| formula | space group | case | functional | remark | result |
|---|---|---|---|---|---|
| wurtzite gallium nitride | P6_3mc, hexagonal | pair made of a N monovacancy and a Cd-for-Ga substitution, M_tot = 0 μ_B at q = +2, M_tot = 1 μ_B at q = +1 | DD-r2SCAN | one charge is never the lowest (negative U) | ΔQ in the one-dimensional configuration coordinate diagram (+2/+1) 4.59 amu^½ Å; maximum atomic displacement between charge states +2 and +1 0.31 Å |
| wurtzite AlN | P63mc | Ru on Al's site, net spin 1 μB at charge 0 and 2 μB at charge -1 | DD-r2SCAN | the spin is unsure | ΔQ in the one-dimensional configuration coordinate diagram (0/-1) 0.95 amu^½ Å; maximum atomic displacement between charge states 0 and -1 0.13 Å |
| hexagonal lanthanum oxide | - | O monovacancy, O site in a shell of 6 La, mean radius 2.73 Å, charge states +2 and +1 with net moments of 0 μB and 1 μB respectively, the +2 state being metastable | r2SCAN | - | ΔQ in the one-dimensional configuration coordinate diagram (+2/+1) 3.84 amu^½ Å; maximum atomic displacement between charge states +2 and +1 0.21 Å |
| 4H-silicon carbide | P6_3mc, hexagonal | pair made of a Si monovacancy and a P-for-C substitution, on the hexagonal site of Si and the quasi-cubic site of C, magnetic moment 0 μB at charge -1 and 1 μB at charge -2, metastable configuration at charge -2 | HISS | the same atoms are lower as another defect | ΔQ in the one-dimensional configuration coordinate diagram (-1/-2) 3.35 amu^½ Å; maximum atomic displacement between charge states -1 and -2 0.46 Å |
| diamond (carbon) | - | vacancy, M_tot = 1 μ_B at q = +1, M_tot = 0 μ_B at q = 0 | DD-r2SCAN | the spin is unsure; may be a broken-symmetry spin state | ΔQ in the one-dimensional configuration coordinate diagram (+1/0) 0.30 amu^½ Å; maximum atomic displacement between charge states +1 and 0 0.03 Å |
| an O vacancy near the interface of amorphous Al2O3 on amorphous InGa3Zn2O8 | - | 1.1 Å into the amorphous InGa3Zn2O8 from interface 1, at a site bonded to 2 Ga + 1 In | HSE06 | one site in one model; one charge is only metastable; the glass itself may hold the carrier; a lower structure may be missing; this method missed its lab check; includes rebonding | ΔQ = (Σ mi ΔR_i²)^½ between charge states +2 and 0 17.1 amu^½ Å |
| m-hafnium oxide | - | pair made of an interstitial H atom and a N-for-O substitution, on O bonded to 3 Hf at 2.08 Å on average, magnetization 1 μB per cell at charge +1 and 0 μB per cell at charge 0 | HSE06 | one charge is never the lowest (negative U) | ΔQ in the one-dimensional configuration coordinate diagram (+1/0) 2.84 amu^½ Å; maximum atomic displacement between charge states +1 and 0 0.24 Å |
| beta-Si3N4 | P63/m | Mn on Si's site, net spin 3 μB at charge 0 and 4 μB at charge -1 | r2SCAN | - | ΔQ in the one-dimensional configuration coordinate diagram (0/-1) 1.16 amu^½ Å; maximum atomic displacement between charge states 0 and -1 0.12 Å |
| ZB indium phosphide | - | Ga-for-P substitution, M_tot = 2 μ_B at q = +2, M_tot = 3 μ_B at q = +1 | DD-r2SCAN | one charge is never the lowest (negative U); the same atoms are lower as another defect; the spin is unsure | ΔQ in the one-dimensional configuration coordinate diagram (+2/+1) 5.03 amu^½ Å; maximum atomic displacement between charge states +2 and +1 0.38 Å |
| low quartz (silica) | - | Re-for-Si substitution, total spin moment of 1 μB in the 0 charge state and 2 μB in the -1 charge state, with a metastable structure in the -1 charge state | DD-r2SCAN | - | ΔQ in the one-dimensional configuration coordinate diagram (0/-1) 3.18 amu^½ Å; maximum atomic displacement between charge states 0 and -1 0.35 Å |
| InGaZnO4 (IGZO) | P2/m, monoclinic | interstitial F atom, cation-ordered structure, total magnetic moment 3 μB for q = +2 and 2 μB for q = +1, metastable configuration at q = +1 | HSE06 | the same atoms are lower as another defect | ΔQ in the one-dimensional configuration coordinate diagram (+2/+1) 3.45 amu^½ Å; maximum atomic displacement between charge states +2 and +1 0.22 Å |
| zinc-blende Si0.5Ge0.5 | - | Ni-for-Si substitution, ordered alloy, total magnetic moment 1 μB for q = -1 and 2 μB for q = -2 | r2SCAN | the spin is unsure | ΔQ in the one-dimensional configuration coordinate diagram (-1/-2) 1.79 amu^½ Å; maximum atomic displacement between charge states -1 and -2 0.07 Å |